* TaIr2Cu (space group I4/mmm), -1.6% biaxial strain in the (001) plane: PET-MAD-S 1.6 (machine-learned potential) strain energy Es 3.422 meV atom⁻¹, average of the two in-plane principal stresses (tension taken as positive) -2.336 GPa
* Pd3In2S2 (space group R-3m): PET-OMAD-S (machine-learned potential) ΔEf -0.5 eV/atom
* tetragonal ordered Mg0.4Zn0.6O (space group I-4m2, No. 119): PBEsol c13 122.0 GPa, c33 156.8 GPa, c44 67.96 GPa, νH 0.361, longitudinal sound speed in the polycrystalline material 6.479 km s⁻¹, aggregate shear-wave velocity VS 3.024 km s⁻¹
* monoclinic InGaB3P5 (space group Cm, No. 8): MACE-MPA-0 (machine-learned potential) cell volume per atom 15 Å³/atom
* tetragonal VHfCN (space group I-4m2, No. 119), on the lattice of TiHfCN: r2SCAN average DOS within approximately ±0.2 eV of the Fermi level 0.445 states/eV per atom
* ZrSnNi4 (space group F-43m), at 2.5 GPa: vdW-DF2 minimum optical phonon frequency ω_min at the Γ point (imaginary modes negative) -42.83 cm^-1
* tetragonal TiCo2Pt (space group P4/mmm, No. 123): PBEsol (remark: doubtful: the cells may be in different spin or electronic states, so their differences needn't come from the stated change) average DOS within approximately ±0.2 eV of the Fermi level 1.050 states/eV per atom, average Fermi velocity 2.373 10⁵ m/s
* orthorhombic TaWAl (space group Fmm2, No. 42): r²SCAN+SOC average DOS within approximately ±0.2 eV of the Fermi level 0.382 states/eV per atom
* tetragonal ordered GaAs0.5Sb0.5 (space group P4/nmm, No. 129), on the lattice of In2AsSb: LDA average DOS within approximately ±0.2 eV of the Fermi level 0.429 states/eV per atom
* tetragonal NbPd2Zn (space group I4/mmm, No. 139): PBEsol cell volume per atom 15 Å³/atom
* Pt5AlGe (space group P4/mmm): PBEsol theoretical electronic band gap 0.0 eV
* tetragonal YNi2Al (space group P4/mmm, No. 123): HSE06 average DOS within approximately ±0.2 eV of the Fermi level 0.421 states/eV per atom, average Fermi velocity 6.079 10⁵ m/s
* monoclinic Mg6S5Te (space group Cm, No. 8): r2SCAN cell volume per atom 24 Å³/atom
* tetragonal CsAcF4 (space group P4/mmm, No. 123): PBEsol+SOC cell volume per atom 21 Å³/atom
* La3Zn2Ga (space group P4/mmm), +0.75% biaxial strain in the (100) plane: HSE06 average DOS within approximately ±0.2 eV of the Fermi level 0.893 states/eV per atom, strain energy Es 0.505 meV atom⁻¹, average of the two in-plane principal stresses (tension taken as positive) 0.469 GPa
* YScSn (space group P4/nmm): SCAN cell volume per atom 26 Å³/atom